Calculated properties

[transition-state theory on ωB97M-V//r2SCAN+rVV10] Si(100)-(2×1), with one H on each dimer atom, acetic acid adsorbed, 1.18 nm² cell, gas at 10 Pa (remark: not checked against measurements): log10 of the equilibrium fractional coverage by the intact molecule, ignoring reactions (250 °C) = -8.2
[r2SCAN meta-GGA] amorphous phase of InGaZnO4 (270 K/ps quench), O atom (bonded to 1 In and 2 Ga at 1.82 to 2.31 Å), defect-free, quenched sample 5 (remark: such values missed their lab check; a learned potential made the glass): quadrupole coupling C_Q of ¹⁷O = -4.06 MHz, field-gradient asymmetry η = 0.89
[LAK] interstitial H in a heterostructure of amorphous HfO2 between TaN(001) electrodes, 2.1 Å from the electrode's outer plane at interface 1, 8.0×10¹³ per cm² (remark: one site in one model; not checked against measurements): formation energy at the electrode's Fermi level (against H2 molecules) = -0.65 eV
[LAK on r2SCAN geometries] amorphous mixed oxide of indium, gallium and zinc in the atomic proportions 1:1:4, O atom (neighbours Zn at 1.97 Å (which has 5 O), Zn at 1.97 Å (4 O), Zn at 2.00 Å (4 O); H at 2.26 Å; 2.26 Å from the defect) with the most spin in its sphere at interstitial H (charge 0; as H on metal; nearest metals Zn at 1.8 Å, Zn at 1.9 Å, Zn at 2.9 Å, Zn at 2.9 Å and Ga at 3.2 Å) (remark: a learned potential made the glass; this form is never the stable one in HSE06): isotropic ¹⁷O hyperfine coupling = -75.0 MHz, principal ¹⁷O hyperfine value (smallest in size) = -31.0 MHz, principal ¹⁷O hyperfine value (middle in size) = -31.0 MHz, principal ¹⁷O hyperfine value (largest in size) = -165 MHz
[transition-state theory on HSE06-D3(BJ)//r2SCAN+rVV10] OH-terminated amorphous Al2O3 (7.2 OH nm⁻²), reaction Mo(CO)6 → Mo(CO)5* + CO at a full inhibitor layer of 1,2,4-triazole (bound by triazole + OH* → C2H2N3* + H2O; 2.7 per nm²), less one molecule per cell,, 1.11 nm² cell, gas at 10 Pa (remark: not checked against measurements; one patch of a glass that a learned potential made; the slab has a lower form; with estimated vibrations): Arrhenius activation energy of the reaction from the adsorbed state (250 °C) = 1.29 eV, log10 of the rate constant of the reaction from the adsorbed state in s⁻¹ (250 °C) = -0.1, log10 of the reverse rate constant in s⁻¹ (250 °C) = 6.6, log10 of the rate constant of desorption of the gaseous product in s⁻¹ (250 °C) = 12.9, log10 of the reaction probability per collision (250 °C) = -11.2
[r2SCAN meta-GGA] interstitial molecular O2 in amorphous In-Ga-Zn-O with In:Ga:Zn of 10:1:1, at a site beside a void where it rests at charge 0 as a triplet O2 molecule, with O bonded to no metal, and O bonded to no metal (remark: a learned potential made the glass; not checked against measurements, and a related check on crystals missed; one site in one model): transition level below conduction band (0/-1) = 0.18 eV
[r2SCAN+rVV10] amorphous HfO2 with 6.7 OH per nm², full inhibitor layer of hexanethiol (bound by HexSH + OH* → C6H13S* + H2O), 1.19 nm² cell, 4.2 molecules per nm² (remark: one patch of a glass that a learned potential made; the full layer is unfavourable at 200 °C and 100 Pa): highest occupied level of the slab (relative to vacuum) = -5.34 eV, lowest unoccupied level of the slab (relative to vacuum) = -1.97 eV
[r2SCAN on r2SCAN+rVV10 geometries] bare TiN(100), N atom (bonded to 2 C and Hf, and to Ti of the surface; N-C 1.46 Å, N-Hf 2.10 Å, N-surface Ti 2.39 Å) of intact adsorbed Hf(NMe2)4, coverage 0.86 per nm² (remark: the hole is probably overscreened in this small cell): Bader charge of N (with the core hole, counting its charge) = -1.21 e, adsorbate's gain of Bader electrons with the core hole (which overstates the charge transfer) = 0.61
[LAK on r2SCAN geometries] amorphous mixed oxide of indium, gallium and zinc in the atomic proportions 1:1:2, O atom (neighbours Zn at 2.06 Å (which has 5 O), In at 2.11 Å (4 O), In at 2.14 Å (5 O), Ga at 2.20 Å (5 O); 2.65 Å from the defect) at an O vacancy (charge +1; the missing O was bonded to 1 In, 1 Ga and 2 Zn; nearest metals Zn at 1.8 Å, In at 2.0 Å, Zn at 2.3 Å, Ga at 2.5 Å and Zn at 3.2 Å) (remark: not checked against measurements; a learned potential made the glass; it may ionize in a larger cell; this form is never the stable one in HSE06): isotropic ¹⁷O hyperfine coupling = -81.0 MHz, principal ¹⁷O hyperfine value (smallest in size) = -68.0 MHz, principal ¹⁷O hyperfine value (middle in size) = -69.0 MHz, principal ¹⁷O hyperfine value (largest in size) = -107 MHz
[r2SCAN on HSE06 geometries] β-Si3N4 [P63/m], vacancy of N next to a vacancy of Si, charge +1, spin 1, on the N site with 3 Si at a mean 1.73 Å, about C1 symmetry, nucleus: N with 2 Si at 1.69 to 1.70 Å, with the most spin: quadrupole coupling eQVzz/h of ¹⁴N = 4.71 MHz, net spin on the atom (in its Voronoi cell) = 0.762 electrons
[GGA-PBEsol] α-cristobalite SiO2(101) with a surface NH2 density of 4.9 nm⁻², band of the wag of NH2 bonded to Hf and Si (one mode per cell) at the reacting site after the step N-H* + Hf(NEtMe)4 → N-Hf(NEtMe)3* + HNEtMe, 1.6 nm² cell (remark: such values missed their lab check in r2SCAN+rVV10; one of several forms of this termination; the product may have lower forms): harmonic wavenumber = 870 cm-1
[PBE0-D3(BJ)] gas-phase reaction BMe2(OtBu) → BMe(OtBu) + Me (remark: not checked against measurements): bond dissociation enthalpy at 298 K = 403.6 kJ/mol, reaction entropy at 298 K and 1 bar = 167 J/(mol K)
[r2SCAN+rVV10//rev-vdW-DF2] reaction Ti(C6H6)2* → Ti(C6H6)* + C6H6* on Si-terminated C54-TiSi2(111) precovered with 17.6 Si per nm², 1.82 nm² cell (remark: this method puts whole depositions too far uphill; the surface itself rearranges; the layer rearranges into a lower form than its reference; an adsorbed state may be short-lived; the layer is metastable): reaction energy (each species adsorbed separately) = -1.16 eV
[GGA-PBEsol] Ti adatom on Ti(1 ML)/Ta(110), pseudomorphic (remark: the same calculation in r2SCAN+rVV10 missed its lab check on metal adatoms; functionals disagree on its spin; the added element's arrangement is assumed): adsorption energy from the free atom (negative if bound) = -4.673 eV
[transition-state theory on rev-vdW-DF2//r2SCAN+rVV10] Cu2O(100) with 5.6 bridging OH per 100 Å² (model for the native oxide on copper), reaction O-[C4H12NSi]* + Hf(NMe2)4 → O-Hf(NMe2)3* + [C4H12NSi]NMe2 (Hf(NMe2)4 = tetrakis(dimethylamido)hafnium) at a full inhibitor layer of bis(dimethylamino)dimethylsilane (bound by SiMe2(NMe2)2 + H* → SiC4H12N* + C2H7N; 1.4 per nm²), less one molecule per cell,, 1.43 nm² cell, gas at 10 Pa (remark: not checked against measurements; with estimated vibrations): log10 of the net rate per site in s⁻¹, ignoring competing reactions (150 °C) = -13.8, log10 of the net rate per site in s⁻¹, ignoring competing reactions (250 °C) = -12.2, log10 of the net rate per site in s⁻¹, ignoring competing reactions (350 °C) = -11.1
[r2SCAN-D4//ωB97X-D3(BJ)] dissociative electron ionisation of an isolated TiF3 molecule into TiF2⁺, atomic fluorine and 2 outgoing electrons (remark: not checked against measurements): thermochemical threshold energy at 0 K = 14.33 eV